Fr4Zn2Cd2SbAs3 [Imm2, No. 44] | PBEsol | cell volume per atom 34.5 A^3/atom
LaSb2 [P4/nmm], (100) surface, 9.0 Å film | LDA | WF 3.44 eV
Mg6S5Se [C2/m], Te substituting for Se, 1 in 6 | WC (remark: doubtful: it includes the strain energy of another functional's geometry) | energy of substitution 1.51 eV
Ti-Nb-Mo compound TiNbMo2 [P4/mmm, No. 123] | PBEsol | near-Fermi-level density of states (DOS, window half-width ≈ 0.4 eV) 1.132 states/eV per atom
(110) nickel diphosphate surface [C2/m, No. 12], 9.9 Å slab | r2SCAN (remark: not the ground state) | electron affinity χ 5.02 eV
Sc-Co-Rh-Pt compound Sc3CoRh2Pt6 [C2/m, No. 12] | PBEsol | cell volume per atom 14.9 A^3/atom
lead tin telluride (PbSnTe2), (11-20)-oriented film, ~9 Å thick ({110} of the parent cubic lattice), outermost Te replaced by Se | PBEsol | electron affinity χ 3.93 eV
AgInSn2 [P4/mmm], (110) surface, 9.3 Å film | r²SCAN+SOC | surface formation energy 0.35 J/m2
β-gallium(II) selenide, Ni substituting for Ga, 1 in every 16 substituted | TM (remark: doubtful: it includes the strain energy of another functional's geometry) | energy of substitution 1.97 eV
rock-salt lead sulphide, Sb substituting for S, 12.5% Sb doping | r²SCAN+rVV10 | unit-cell edge length a 5.981 angstrom | average bond length at the dopant site (6 nearest neighbors) 3.053 angstrom | relative change in mean atomic volume 2.025 %
Cu2Al2S3Te [C2, No. 5] | r2SCAN | mean Cu–neighbor distance (4 nearest neighbors) 2.386 angstrom
mercury indium selenide (Hg2InSe) [C2/m, No. 12], (110) face, 7.8 Å slab | HSE06 | calculated energy band gap 1.06 eV
Ca-Mg-Pt compound CaMg2Pt9 [R-3m, No. 166], neutral Pt vacancy (6-fold site), 36-atom supercell, referenced to the pure elements | HSE06 (remark: doubtful: it includes the strain energy of another functional's geometry) | formation energy E_f 1.95 eV
Ba3Au2Zn2As4 [P-3m1], Mg substituting for Au, 1 in 6 | r2SCAN | unit-cell edge length a 4.491 angstrom | lattice parameter c 16.68 angstrom | average bond length at the dopant site (3 nearest neighbors) 2.562 angstrom | relative change in mean atomic volume 0.638 %
RbTaSBr4 [C2, No. 5], neutral Rb interstitial, 28-atom supercell, referenced to the pure elements | r²SCAN+D3(BJ) | formation energy E_f -0.97 eV
B4P2AsSb [Cm], (010) surface, 6.7 Å film | HSE06 | electron affinity χ 4.62 eV